Relaxed structures from a DFT study of AlCl3 adsorbed on Al/Cu-terminated η2-CuAl(001) (axes b < c < a)

They can include metastable forms and reference structures, such as a clean host or a free molecule. Learned potentials proposed many of the starting structures, and made any amorphous part.

A slab (Al61Cl3Cu55), relaxed in rev-vdW-DF2 with the first 80 atoms held:
119
Lattice="11.861 0 0 -5.7262 10.3872 0 0 0 30" pbc="T T F"
Al 3.222 1.439 6
Cu 5.719 1.651 6.026
Al -0.295 3.516 6
Cu 2.202 3.728 6.026
Al 8.048 5.594 6
Cu -1.315 5.806 6.026
Al 4.531 7.671 6
Cu 7.028 7.883 6.026
Al 1.013 9.749 6
Cu 3.511 9.961 6.026
Al 8.217 1.863 6.053
Al 4.699 3.94 6.053
Al 1.182 6.018 6.053
Al -2.335 8.095 6.053
Al 6.008 10.173 6.053
Cu 1.074 1.818 7.314
Cu 9.417 3.895 7.314
Cu 5.9 5.973 7.314
Cu 2.382 8.05 7.314
Cu -1.135 10.128 7.314
Cu 10.333 1.429 7.399
Cu 6.815 3.507 7.399
Cu 3.298 5.584 7.399
Cu -0.219 7.662 7.399
Cu -3.737 9.739 7.399
Al 5.745 1.694 8.638
Al 2.228 3.772 8.638
Al -1.29 5.849 8.638
Al 7.054 7.926 8.638
Al 3.536 10.004 8.638
Al 2.954 0.985 8.86
Al -0.563 3.063 8.86
Al 7.78 5.14 8.86
Al 4.263 7.217 8.86
Al 0.745 9.295 8.86
Al 0.163 0.276 9.083
Al 8.507 2.353 9.083
Al 4.989 4.431 9.083
Al 1.472 6.508 9.083
Al -2.046 8.586 9.083
Cu 7.436 0.541 10.321
Cu 3.919 2.618 10.321
Cu 0.401 4.696 10.321
Cu -3.116 6.773 10.321
Cu 5.227 8.851 10.321
Cu 4.834 0.152 10.406
Cu 1.317 2.229 10.406
Cu -2.201 4.307 10.406
Cu 6.143 6.384 10.406
Cu 2.625 8.462 10.406
Al 9.552 0.107 11.668
Cu 0.189 0.319 11.694
Al 2.686 0.531 11.72
Al 6.035 2.185 11.668
Cu 8.532 2.397 11.694
Al -0.832 2.608 11.72
Al 2.517 4.262 11.668
Cu 5.015 4.474 11.694
Al 7.512 4.686 11.72
Al -1 6.34 11.668
Cu 1.497 6.551 11.694
Al 3.995 6.763 11.72
Al -4.518 8.417 11.668
Cu -2.02 8.629 11.694
Al 0.477 8.841 11.72
Cu 7.404 0.486 12.982
Cu 3.886 2.564 12.982
Cu 0.369 4.641 12.982
Cu -3.148 6.718 12.982
Cu 5.195 8.796 12.982
Cu 4.802 0.097 13.067
Cu 1.284 2.175 13.067
Cu -2.233 4.252 13.067
Cu 6.111 6.33 13.067
Cu 2.593 8.407 13.067
Al 0.214 0.362 14.305
Al 8.557 2.44 14.305
Al 5.04 4.517 14.305
Al 1.523 6.595 14.305
Al -1.995 8.672 14.305
Al 5.788 1.766 14.534
Al 2.267 3.839 14.538
Al -1.248 5.922 14.534
Al 7.106 7.978 14.54
Al 3.557 10.075 14.54
Al 7.827 5.173 14.739
Al 0.752 9.352 14.739
Al 2.984 1.04 14.758
Al -0.53 3.115 14.758
Al 4.288 7.26 14.755
Cu 3.221 5.453 16.05
Cu 10.255 1.288 16.071
Cu 6.728 3.38 16.073
Cu -0.288 7.523 16.073
Cu 5.479 9.277 16.107
Cu -3.823 9.602 16.071
Cu 7.719 0.984 16.2
Cu 4.187 3.071 16.198
Cu 0.668 5.149 16.198
Cu -2.864 7.234 16.2
Al 0.589 0.996 17.123
Al 8.932 3.092 17.11
Al 5.42 5.191 17.147
Al 1.93 7.253 17.147
Al -1.604 9.315 17.11
Cu 7.861 5.323 17.231
Cu 0.867 9.454 17.231
Cu 3.053 1.147 17.259
Al 5.535 1.308 17.311
Cu -0.469 3.228 17.259
Al 2.006 3.396 17.323
Al -1.526 5.479 17.311
Cu 4.362 7.385 17.255
Al 6.856 7.615 17.466
Al 3.36 9.68 17.467
Al 4.666 7.898 19.527
Cl 6.948 8.285 19.744
Cl 3.901 10.084 19.744
Cl 4.035 6.832 21.25

A slab (Al61Cl3Cu55), relaxed in rev-vdW-DF2 with the first 80 atoms held:
119
Lattice="11.861 0 0 -5.7262 10.3872 0 0 0 30" pbc="T T F"
Al 3.222 1.439 6
Cu 5.719 1.651 6.026
Al -0.295 3.516 6
Cu 2.202 3.728 6.026
Al 8.048 5.594 6
Cu -1.315 5.806 6.026
Al 4.531 7.671 6
Cu 7.028 7.883 6.026
Al 1.013 9.749 6
Cu 3.511 9.961 6.026
Al 8.217 1.863 6.053
Al 4.699 3.94 6.053
Al 1.182 6.018 6.053
Al -2.335 8.095 6.053
Al 6.008 10.173 6.053
Cu 1.074 1.818 7.314
Cu 9.417 3.895 7.314
Cu 5.9 5.973 7.314
Cu 2.382 8.05 7.314
Cu -1.135 10.128 7.314
Cu 10.333 1.429 7.399
Cu 6.815 3.507 7.399
Cu 3.298 5.584 7.399
Cu -0.219 7.662 7.399
Cu -3.737 9.739 7.399
Al 5.745 1.694 8.638
Al 2.228 3.772 8.638
Al -1.29 5.849 8.638
Al 7.054 7.926 8.638
Al 3.536 10.004 8.638
Al 2.954 0.985 8.86
Al -0.563 3.063 8.86
Al 7.78 5.14 8.86
Al 4.263 7.217 8.86
Al 0.745 9.295 8.86
Al 0.163 0.276 9.083
Al 8.507 2.353 9.083
Al 4.989 4.431 9.083
Al 1.472 6.508 9.083
Al -2.046 8.586 9.083
Cu 7.436 0.541 10.321
Cu 3.919 2.618 10.321
Cu 0.401 4.696 10.321
Cu -3.116 6.773 10.321
Cu 5.227 8.851 10.321
Cu 4.834 0.152 10.406
Cu 1.317 2.229 10.406
Cu -2.201 4.307 10.406
Cu 6.143 6.384 10.406
Cu 2.625 8.462 10.406
Al 9.552 0.107 11.668
Cu 0.189 0.319 11.694
Al 2.686 0.531 11.72
Al 6.035 2.185 11.668
Cu 8.532 2.397 11.694
Al -0.832 2.608 11.72
Al 2.517 4.262 11.668
Cu 5.015 4.474 11.694
Al 7.512 4.686 11.72
Al -1 6.34 11.668
Cu 1.497 6.551 11.694
Al 3.995 6.763 11.72
Al -4.518 8.417 11.668
Cu -2.02 8.629 11.694
Al 0.477 8.841 11.72
Cu 7.404 0.486 12.982
Cu 3.886 2.564 12.982
Cu 0.369 4.641 12.982
Cu -3.148 6.718 12.982
Cu 5.195 8.796 12.982
Cu 4.802 0.097 13.067
Cu 1.284 2.175 13.067
Cu -2.233 4.252 13.067
Cu 6.111 6.33 13.067
Cu 2.593 8.407 13.067
Al 0.214 0.362 14.305
Al 8.557 2.44 14.305
Al 5.04 4.517 14.305
Al 1.523 6.595 14.305
Al -1.995 8.672 14.305
Al 5.787 1.763 14.531
Al 2.272 3.844 14.534
Al -1.223 5.921 14.505
Al 7.07 7.993 14.542
Al 3.581 10.069 14.532
Al 4.263 7.26 14.716
Al 2.985 1.037 14.762
Al -0.533 3.119 14.755
Al 7.826 5.173 14.755
Al 0.773 9.348 14.76
Cu 10.247 1.298 16.069
Cu 6.712 3.384 16.055
Cu 3.249 5.424 16.09
Cu -2.878 7.209 16.113
Cu -0.303 7.517 16.082
Cu -3.816 9.59 16.082
Cu 7.699 0.981 16.184
Cu 4.188 3.06 16.186
Cu 0.664 5.138 16.187
Cu 5.511 9.29 16.193
Al 0.588 1.003 17.117
Al 8.907 3.076 17.144
Al 1.923 7.22 17.104
Al -1.621 9.296 17.133
Cu 7.875 5.296 17.241
Cu 4.391 7.354 17.183
Cu 3.052 1.141 17.262
Al 5.526 1.313 17.317
Cu -0.484 3.229 17.255
Al 2.001 3.388 17.314
Al -1.538 5.47 17.298
Cu 0.848 9.445 17.261
Al 3.33 9.601 17.301
Al 5.39 5.078 17.402
Al 6.852 7.565 17.454
Al 7.479 5.516 19.545
Cl 5.317 4.705 19.777
Cl 7.186 7.813 19.806
Cl 8.598 4.822 21.209

A slab (Al61Cl3Cu55), relaxed in rev-vdW-DF2 with the first 80 atoms held:
119
Lattice="11.861 0 0 -5.7262 10.3872 0 0 0 30" pbc="T T F"
Al 3.222 1.439 6
Cu 5.719 1.651 6.026
Al -0.295 3.516 6
Cu 2.202 3.728 6.026
Al 8.048 5.594 6
Cu -1.315 5.806 6.026
Al 4.531 7.671 6
Cu 7.028 7.883 6.026
Al 1.013 9.749 6
Cu 3.511 9.961 6.026
Al 8.217 1.863 6.053
Al 4.699 3.94 6.053
Al 1.182 6.018 6.053
Al -2.335 8.095 6.053
Al 6.008 10.173 6.053
Cu 1.074 1.818 7.314
Cu 9.417 3.895 7.314
Cu 5.9 5.973 7.314
Cu 2.382 8.05 7.314
Cu -1.135 10.128 7.314
Cu 10.333 1.429 7.399
Cu 6.815 3.507 7.399
Cu 3.298 5.584 7.399
Cu -0.219 7.662 7.399
Cu -3.737 9.739 7.399
Al 5.745 1.694 8.638
Al 2.228 3.772 8.638
Al -1.29 5.849 8.638
Al 7.054 7.926 8.638
Al 3.536 10.004 8.638
Al 2.954 0.985 8.86
Al -0.563 3.063 8.86
Al 7.78 5.14 8.86
Al 4.263 7.217 8.86
Al 0.745 9.295 8.86
Al 0.163 0.276 9.083
Al 8.507 2.353 9.083
Al 4.989 4.431 9.083
Al 1.472 6.508 9.083
Al -2.046 8.586 9.083
Cu 7.436 0.541 10.321
Cu 3.919 2.618 10.321
Cu 0.401 4.696 10.321
Cu -3.116 6.773 10.321
Cu 5.227 8.851 10.321
Cu 4.834 0.152 10.406
Cu 1.317 2.229 10.406
Cu -2.201 4.307 10.406
Cu 6.143 6.384 10.406
Cu 2.625 8.462 10.406
Al 9.552 0.107 11.668
Cu 0.189 0.319 11.694
Al 2.686 0.531 11.72
Al 6.035 2.185 11.668
Cu 8.532 2.397 11.694
Al -0.832 2.608 11.72
Al 2.517 4.262 11.668
Cu 5.015 4.474 11.694
Al 7.512 4.686 11.72
Al -1 6.34 11.668
Cu 1.497 6.551 11.694
Al 3.995 6.763 11.72
Al -4.518 8.417 11.668
Cu -2.02 8.629 11.694
Al 0.477 8.841 11.72
Cu 7.404 0.486 12.982
Cu 3.886 2.564 12.982
Cu 0.369 4.641 12.982
Cu -3.148 6.718 12.982
Cu 5.195 8.796 12.982
Cu 4.802 0.097 13.067
Cu 1.284 2.175 13.067
Cu -2.233 4.252 13.067
Cu 6.111 6.33 13.067
Cu 2.593 8.407 13.067
Al 0.214 0.362 14.305
Al 8.557 2.44 14.305
Al 5.04 4.517 14.305
Al 1.523 6.595 14.305
Al -1.995 8.672 14.305
Al 5.79 1.766 14.526
Al -1.249 5.923 14.526
Al 7.089 7.99 14.525
Al 3.574 10.065 14.525
Al 2.249 3.808 14.591
Al 3.005 0.999 14.727
Al -0.576 3.114 14.727
Al 7.807 5.18 14.747
Al 4.283 7.251 14.71
Al 0.767 9.337 14.747
Cu 10.241 1.282 16.062
Cu 4.159 3.045 16.125
Cu 6.696 3.389 16.093
Cu 0.659 5.112 16.124
Cu 3.223 5.456 16.06
Cu -0.265 7.5 16.093
Cu -3.821 9.587 16.062
Cu 7.684 0.97 16.157
Cu -2.86 7.197 16.157
Cu 5.49 9.295 16.166
Al 0.603 1.02 17.111
Al 8.907 3.06 17.117
Al -1.62 9.277 17.117
Cu 3.054 1.12 17.21
Cu -0.493 3.215 17.21
Cu 7.854 5.285 17.242
Cu 4.347 7.361 17.172
Cu 0.837 9.429 17.241
Al 5.513 1.317 17.305
Al -1.507 5.463 17.305
Al 6.788 7.484 17.26
Al 3.277 9.557 17.259
Al 5.323 5.047 17.412
Al 1.85 7.098 17.41
Al 2.023 3.425 17.496
Al 2.609 4.419 19.747
Cl 4.92 4.721 19.718
Cl 1.756 6.587 19.716
Cl 2.199 3.73 21.714
